Within PBEsol, Fe2SeTe [P-6m2, hexagonal] (-3% uniaxial strain along [1-100]) is found to have an average DOS within approximately ±0.2 eV of the Fermi level of 0.975 states/eV per atom, a spin polarization near the Fermi level of -16.68 %, a largest atomic spin magnetic moment of 1.577 μ_B, a strain energy of 5.310 meV per atom and an axial stress under uniaxial loading (tensile positive) of -3.469 GPa.
GaCr2As [P21, monoclinic] was studied in r2SCAN, where its net spin moment equals 0.89 μB per atom.